Calculated properties

[HISS] tetragonal BaMn2Ge2 (space group I4/mmm): theoretical band gap = 0.0 eV
[r2SCAN+SOC] hexagonal Pt2B (space group P63/mmc), antimony at the platinum position (Sb_{Pt}), 1/16 substitution: substitution energy = 0.9 eV
[PET-OMAD-S (machine-learned potential)] monoclinic BeZnCd2SeTe3 (space group Cm): volume = 28 Å³ per atom
[HSE06] trigonal IrNi2Sb6 (11-20) (space group P-31m), d_slab = 9.9 Å: work function = 4.7 eV
[r2SCAN+rVV10] Mg2ZnWO6 (space group R3), Ga substituting for Mg (site 2 of 2), 1 in 8: substitution energy = 3.4 eV
[HSE06] trigonal Ta3Nb2Mo2P7 (space group P3m1), hafnium at the niobium position (Hf_{Nb}) (site 2 of 2), 1/6 substitution: density of states within about 0.4 eV of the Fermi level = 0.251 states/eV per atom
[r2SCAN] orthorhombic InMnTiS3 (space group Cmcm), neutral indium vacancy (V_{In}), 36-atom host supercell (remark: not the ground state): density of states within about 0.4 eV of the Fermi level = 0.394 states/eV per atom, spin polarisation near the Fermi level = -38.39 %, net spin moment of the cell = 21.61 μB, largest spin moment on one atom = 3.754 μB
[HSE06] Ti4RuAlN2 (space group P-6m2), (11-20) surface, 7.3 Å film (remark: doubtful: it includes the strain energy of another functional's geometry): surface energy = 2.5 J/m²
[r2SCAN+SOC] TaRh3 (space group P63/mmc): density of states within about 0.4 eV of the Fermi level = 0.697 states/eV per atom
[r2SCAN] TiRuO3 (space group P21/m), (001) surface, 13.4 Å film: electron affinity = 4.6 eV
[r2SCAN] NbWAl10 (space group P312), Si substituting for Al (site 2 of 5), 1 in 40: substitution energy = 0.3 eV
[HSE12] hexagonal Zr3Nb2Ge3 (space group P63/mcm), neutral niobium vacancy (V_{Nb}), 32-atom host supercell: density of states within about 0.4 eV of the Fermi level = 0.357 states/eV per atom
[PBEsol] trigonal Na2RhF6 (space group P-31m), neutral hydrogen at an interstitial site (H_{i}), 27-atom supercell, referenced to the pure elements (remark: doubtful): formation energy = -1.3 eV
[PET-MAD-S 1.6+D3(BJ) (machine-learned potential)] orthorhombic HgGeSe (110) (space group Pmn21), d_slab = 6.6 Å: surface energy = 0.4 J/m²
[TM] MgHgTe2 (space group P3m1), (11-20) surface, 4.6 Å film: surface energy = 0.3 J/m²
[r2SCAN] rhombohedral ordered Hg0.4Zn0.6Se0.8Te0.2 (010) (space group R3m), d_slab = 8.4 Å: electron affinity = 4.3 eV
[vdW-DF-C09] orthorhombic Ba2In2O5 (barium indium oxide) (space group Ima2), lead at the indium position (Pb_{In}) (6-fold site), 1/8 substitution (remark: doubtful: it includes the strain energy of another functional's geometry): substitution energy = 2.0 eV
[PBEsol] monoclinic YLuNb2O8 (space group P2), neutral niobium vacancy (V_{Nb}) (site 2 of 2), 24-atom host supercell: net spin moment of the cell = 5 μB, largest spin moment on one atom = 0.857 μB
[PET-OMat-S (machine-learned potential)] cubic MgO2 (magnesium dioxide) (space group Pa-3), bismuth at the magnesium position (Bi_{Mg}), 1/16 substitution: substitution energy = 4.6 eV
[r2SCAN+D3(BJ)] PdTe2 (space group P-3m1): density of states within about 0.4 eV of the Fermi level = 0.426 states/eV per atom
[r2SCAN] monoclinic Y5HfP6 (010) (space group C2/m), d_slab = 17.6 Å: theoretical band gap = 0.0 eV
[PBEsol] monoclinic ordered Hg0.4Zn0.6S0.8Se0.2 (space group Cm): bulk modulus = 68 GPa
[r2SCAN] cubic Mg4As3 (space group I-43d), lead at the magnesium position (Pb_{Mg}), 1/16 substitution: lattice constant a = 8.223 Å, mean distance from the doped site to its 9 nearest neighbours = 3.009 Å, change in volume per atom = 2.482 %
[PBEsol] PbCdZn6Se8 (space group P-42m), neutral Zn vacancy (site 2 of 3), 32-atom cell, from the pure elements: formation energy = 1.5 eV
[PBEsol] Y3Fe4B4C3 (space group I4/mmm), F substituting for B (site 1 of 2), 12.5% F: density of states within about 0.4 eV of the Fermi level = 0.549 states/eV per atom, spin polarisation near the Fermi level = -34.64 %, net spin moment of the cell = 14.13 μB, largest spin moment on one atom = 2.125 μB
[LDA] monoclinic Y3CoTe (110) (space group P21/m), d_slab = 10.4 Å: density of states within about 0.2 eV of the Fermi level = 0.957 states/eV per atom
[optB88-vdW] hexagonal TiIrGe (11-20) (space group P-6m2), d_slab = 8.5 Å (remark: doubtful: it includes the strain energy of another functional's geometry): surface energy = 2.1 J/m²
[HSE06] SrPbPt2F12 (space group R-3m): density = 6.872 g/cm³, mean distance to the nearest neighbour = 2.036 Å, lattice constant a = 7.329 Å, lattice constant c = 14.23 Å, mean distance from Pb to its 12 nearest neighbours = 2.770 Å, mean distance from Sr to its 12 nearest neighbours = 2.733 Å
[HSE06] Mg2Cd3Te5 (space group C2), (100) surface, 5.1 Å film: ionization potential = 6.1 eV
[LDA] monoclinic In2Te5 (diindium pentatelluride) (space group C2/m) (remark: doubtful: it includes the strain energy of another functional's geometry): formation energy = -0.2 eV per atom [expt.: In2Te5 (phase not stated): formation enthalpy = -175.3 kJ/mol (298.15 K)]
[r2SCAN] rhombohedral NaGeCl3 (space group R3c), neutral chlorine vacancy (V_{Cl}), 30-atom host supercell: net spin moment of the cell = 1 μB, largest spin moment on one atom = 0.347 μB
[SCAN+rVV10] YIrGa (space group Pnma): density of states within about 0.4 eV of the Fermi level = 0.576 states/eV per atom